[HSE06 hybrid DFT] Pb5S2SeTe2 (space group C2), Bi substituting for S (site 1 of 2), 1 in 6 (remark: doubtful: it includes the strain energy of another functional's geometry): substitution energy = 2.07 eV
[HSE06 hybrid DFT] orthorhombic Ti5Cu (space group Cmmm), Li_Cu center, 1 in 6: substitution energy = 1.19 eV
[r2SCAN meta-GGA] La2ScPt2 (space group P4/mbm), Zn substituting for Pt, 1 in 12: substitution energy = 2.11 eV
[GGA-PBEsol] BaCoSO (space group P21/m), La substituting for Ba, 1 in 8 (remark: doubtful): substitution energy = -0.81 eV
[PET-OMAD-S (machine-learned potential)] monoclinic Zr3Pd4Ge2Si2 (space group C2/m), As_Si center, 1 in 6: substitution energy = 0.72 eV
[r2SCAN meta-GGA] Rb2LiAlF6 (space group P-3m1), Si substituting for Al, 1 in 6 (remark: doubtful): substitution energy = 5.84 eV
[r2SCAN meta-GGA] rhombohedral Ag3AuSe2 (space group R32), Pb_Ag center, 1 in 12: substitution energy = 0.43 eV
[DFT-LDA] Ga4Al3P7 (space group Imm2), In substituting for Ga (site 2 of 2), 1 in 8 (remark: doubtful: it includes the strain energy of another functional's geometry): substitution energy = 0.42 eV
[r2SCAN meta-GGA] La7Pt2Te2 (space group Imm2), Sr substituting for La (3-fold site), 1 in 21: substitution energy = 0.18 eV
[vdW-DF2] orthorhombic MgZn4S4Se (space group Imm2), Ga_Mg center, 1 in 5 (remark: doubtful: it includes the strain energy of another functional's geometry): substitution energy = 3.07 eV
[r2SCAN meta-GGA] monoclinic KGeCl3 (space group P21/m), Ga_Ge center, 1 in 6: substitution energy = 0.05 eV
[HSE06 hybrid DFT] trigonal Zr3PtPd2Al3 (space group P31m), Au_Pd center, 1 in 6: substitution energy = 0.54 eV
[r2SCAN+SOC] β-WB (space group Cmcm), V substituting for W, 1 in 14 (remark: doubtful: it includes the strain energy of another functional's geometry): substitution energy = -1.49 eV
[r2SCAN meta-GGA] tetragonal Ca2Pd9Bi (space group P4/mmm), Zn_Pd center (site 1 of 4), 1 in 18: substitution energy = -0.05 eV
[MACE-MPA-0 (machine-learned potential)] D024 TiPt3, Bi_Pt center (site 1 of 2), 1 in 24: substitution energy = 2.26 eV
[PET-MAD-S 1.6 (machine-learned potential)] tetragonal ThFe2Ge2 (space group I4/mmm), Bi_Ge center, 1 in 10: substitution energy = 2.02 eV
[GGA-PBEsol] tetragonal NiAu3 (space group P4/mmm), Cu_Au center (next to 12 Au), 1 in 24: substitution energy = 0.01 eV
[SG4] Ni4AuAl3 (space group P4/mmm), Zn substituting for Al (site 1 of 3), 1 in 12: substitution energy = 0.83 eV
[SevenNet-l3i5+D3(BJ) (machine-learned potential)] tetragonal In3Ga2N5 (space group I-4m2), Sc_In center (site 2 of 2), 1 in 15: substitution energy = -3.33 eV
[DFT-LDA] Ba2MgBi2 (space group C2/c), Au substituting for Mg, 1 in 6 (remark: doubtful: it includes the strain energy of another functional's geometry): substitution energy = 0.93 eV
[GGA-PBEsol] TaSi2 (space group P3112), Mo substituting for Si, 1 in 18: substitution energy = 2.40 eV
[rVV10] trigonal HfZrTaSe6 (space group P3m1), P_Se center (site 2 of 6), 1 in 24: substitution energy = 1.56 eV
[optB86b-vdW] TaW3S4Se4 (space group Cm), Sb substituting for Se (site 4 of 4), 1 in 8 (remark: doubtful: it includes the strain energy of another functional's geometry): substitution energy = 1.92 eV
[rVV10] monoclinic ZrTiTe4 (space group P2/m), Sb_Zr center, 1 in 4: substitution energy = 2.63 eV
[HSE06 hybrid DFT] rutile RuO2, Br_O center, 1 in 16: substitution energy = 4.02 eV
[PET-OMat-S (machine-learned potential)] CuAu-type NiPt, Nb_Ni center, 1 in 16: substitution energy = -1.83 eV
[GGA-PBEsol] trigonal PdTe2 (space group P-3m1), Hf_Pd center, 1 in 9: substitution energy = 0.01 eV
[r2SCAN-L] cubic Au3NbTe4 (space group P-43m), Bi_Te center, 1 in 16 (remark: doubtful: it includes the strain energy of another functional's geometry): substitution energy = 1.10 eV
[r2SCAN+rVV10] Ta2GaC MAX phase (space group P63/mmc), Cr_Ta center, 1 in 16: substitution energy = 1.50 eV
[rev-vdW-DF2] orthorhombic Ba2Ag4Ga3Al (space group C222), Cd_Ag center (site 1 of 3), 1 in 12 (remark: doubtful: it includes the strain energy of another functional's geometry): substitution energy = -0.18 eV
[rVV10] trigonal HfZrTa2Te8 (space group P-3m1), I_Te center (site 1 of 4), 1 in 24: substitution energy = -0.63 eV
[r2SCAN+D3(BJ)] orthorhombic Cd2Zn2SSe3 (space group Amm2), Te_Se center (site 2 of 2), 1 in 12 (remark: doubtful: it includes the strain energy of another functional's geometry): substitution energy = 0.68 eV